First-principles data

With revPBE, we obtain for rock salt ZnS an energy difference ΔE with respect to the P3m1 phase of 238.8 meV atom⁻¹.
Calculations on rhombohedral NaZrS$_{2}$ (R3m, rhombohedral) with DFT-LDA yield a formation enthalpy of -1.82 eV atom⁻¹.